Computed values

Cl₅IRb₆ (C2/m) | r²SCAN+rVV10 | distance to the next valence band 0.00 eV
As₃Sc₄ (I4̄3d) | r2SCAN meta-GGA | mean field temperature 574 K | Curie Weiss temperature 574 K | magnon bandwidth 782 meV
MgRu₅V₄ (P4/mmm) | r2SCAN meta-GGA | interband ε2 (0.5 eV) 66 | interband ε2 (0.75 eV) 50 | interband ε2 (1 eV) 34 | interband ε2 (1.25 eV) 33 | interband ε2 (1.5 eV) 41 | interband ε2 (2 eV) 42
AtBi₂LaO₄ (P4/mmm) | r2SCAN meta-GGA | quadrupole coupling size (Bi) 163 MHz | highest NQR line (Bi) 27.2 MHz | field gradient Vzz (O) 7.96 ×10²¹ V/m² | field gradient's asymmetry (O) 0.76 | quadrupole coupling size (O) 4.92 MHz | highest NQR line (O) 1.36 MHz
BiCs₄H (C2/c) | r²SCAN+rVV10 | field gradient Vzz (Bi) 18.1 ×10²¹ V/m² | field gradient's asymmetry (Bi) 0.31 | quadrupole coupling size (Bi) 184 MHz | highest NQR line (Bi) 30.5 MHz | field gradient Vzz (H) 0.042 ×10²¹ V/m² | field gradient's asymmetry (H) 0.24
Br₄NbORb (C2) | r²SCAN+rVV10 | energy above hull 2 meV/atom | cohesive energy 4.05 eV/atom | density 4.34 g/cm³
MgPd7Sb2As2 (I4/mmm) | r2SCAN meta-GGA | formation energy -0.40 eV/atom
CGe₂LaW₂ (P4/mmm) | r2SCAN meta-GGA | resistivity times mean free path along worst axis 26.4 ×10⁻¹⁶ Ω m²